InGaZnO4 (amorphous, quench rate = 3 K/ps), O atom (neighbours Ga at 1.83 Å (which has 4 O), Zn at 2.01 Å (4 O), Zn at 2.05 Å (5 O), Zn at 2.30 Å (5 O)), quenched structure 8, no defects by LAK ΔSCF on r²SCAN geometries (remark: not checked against measurements; a learned potential made the glass) -> O 1s core-level binding energy shift relative to the O average in the defect-free film -0.27 eV